First-principles data

At the DFT (LDA) level, the monoclinic Ba2BiSbO6(010) surface (9.0 Å film) shows an ionization energy of 4.99 eV.
According to DFT (LDA), a neutral Os-on-Cl antisite in a sheet of OsO2Cl2 (20-atom cell) has a density of states within about 0.4 eV of the Fermi level of 0.707 states/eV per atom.